When TiSnTe4 [P3m1] is calculated with LDA+SOC, the mean density of states in a window of roughly ±0.2 eV centred on EF is 0.694 states/eV per atom.
We ran GGA-PBE on LaAlRu [Imma] ((001)-plane biaxial strain: +1.5%) and found that its first-shell La bond distance (max.) is 2.776 Å and its (001) out-of-plane strain is -1.450 %.
When NaThCuS3 [Cmcm] is calculated with r2SCAN+D4+SOC (remark: doubtful), the harmonic average of the effective mass of holes over crystal directions is 1.411 m0.
We ran HSE06@PBE on YLuSi2O7 [C2] and found that its calculated bandgap energy is 6.80 eV.
We ran GGA-PBEsol on RhIr3O8 [Cmmm] (shear strain of +1.12% between the [001] and [010] directions) and found that its mean density of states in a window of roughly ±0.4 eV centred on EF is 0.479 states/eV per atom, its E_strain is 0.458 meV/atom and its shear stress component is 1.226 GPa.
When TiNbGe2 [Amm2] ((100) in-plane biaxial strain of +1.5%, no out-of-plane cell relaxation) is calculated with GGA-PBE, the electronic density of states at the Fermi level N(EF) is 0.534 states/eV per atom, the mean Fermi velocity ⟨vF⟩ is 4.948 10⁵ m/s, the E_strain is 6.289 meV/atom and the avg. in-plane stress (+ = tension) is 3.958 GPa.
When Ti3VO8 [C2/m] (+1.5% [010] uniaxial strain) is calculated with GGA-PBEsol, the first-shell Ti bond distance (max.) is 1.970 Å and the ⟨ε⊥⟩ is -0.504 %.
We ran GGA-PBE on GeSn3O4 [Cm] and found that its CBM effective mass is 0.33 m0.
When Ti3V2CN4 [R3m] (external pressure of 6 GPa) is calculated with GGA-PBE, the mean density of states in a window of roughly ±0.2 eV centred on EF is 0.477 states/eV per atom.
When InGa4P4Sb [R3m] (-0.5% uniaxial strain along [0001]) is calculated with r²SCAN, the E_strain is 0.271 meV/atom and the stress along the uniaxial loading direction (positive for tension) is -0.718 GPa.
We ran LDA on Sn2CGe [R3m] (-1% [1-100] uniaxial strain) and found that its mean density of states in a window of roughly ±0.2 eV centred on EF is 0.172 states/eV per atom, its mean Fermi velocity ⟨vF⟩ is 4.397 10⁵ m/s, its E_strain is 0.578 meV/atom and its stress along the uniaxial loading direction (positive for tension) is -0.883 GPa.
When IrCoNiSi6 [I4mm] ((001)-plane biaxial strain: +1.5%) is calculated with PET-MAD-S 1.6 (machine-learned potential), the E_strain is 2.869 meV/atom and the avg. in-plane stress (+ = tension) is 2.246 GPa.